Computed values

compound & case & theory & remark & Gibbs free energy of activation ΔG‡ at 25 °C for the greatest climb from the reactants or any previously reached minimum [kJ/mol] \\
\hline
aqueous Ge-O scission with HF as the etching species (GeF$_3$-OGe(OH)$_3$ cluster for GeO$_2$) & 3 further explicit waters, etchant at 1 mol/L, an alternative to the lowest path found, associative path & ωB97M-V/SMD//B3LYP-D4 & this method missed its lab check; rough, as a constrained structure stands in for a saddle & 32.7 \\